Computed values

| crystal | symmetry | system | theory | computed bandgap [eV] |
|---|---|---|---|---|
| Ca3Ag | P-6m2 | - | HSE | 0.00 |
| CaZn2AlGa | F222 | - | DFT-LDA | 0.00 |
| orthorhombic AlWMo | #42 | - | GGA-PBEsol | 0.00 |
| trigonal Hg2MgS3 | #156 | - | HSE | 1.03 |
| trigonal AlZr3C2N2 | #156 | - | HISS+SOC | 0.00 |
| tetragonal Mg2BaP2 | #139 | - | DD-PBE0 | 1.25 |
| tetragonal CdNaPO4 | #82 | - | HSE | 4.95 |
| trigonal Zr4S2Se5Te | #156 | - | HISS+SOC | 0.00 |
| C15b Laves phase SnCu4Mg | - | -1% biaxial strain in the (001) plane | HSE | 0.00 |
| monoclinic Au2Ca2AsP | #8 | - | HSE | 0.00 |
| orthorhombic Cd3MgTe4 | #38 | - | HSE | 1.88 |
| TiRuAl2 | F-43m | at 4 GPa | HSE | 0.95 |